Simulation summary

Task: estimate the r²SCAN result for V substituting for Ti in ZrTiCu (P4/nmm) (1 in 8).
Answer: density of states within about 0.4 eV of the Fermi level 0.778 states/eV per atom

Task: estimate the GGA-PBEsol result for a (100)-oriented surface of tetragonal SrScPd2Al (I-4m2) (8.5 Å thick layer) (remark: doubtful).
Answer: density of states within about 0.2 eV of the Fermi level 0.752 states/eV per atom

Q: What does r²SCAN give for rhombohedral YNiAl4Ge2 (R-3m)?
A: The formation energy is -0.57 eV per atom.

Task: estimate the rVV10 result for a 2D form of monoclinic Sb4S3Te3 (P2/m) (1L).
Answer: formation energy -0.12 eV per atom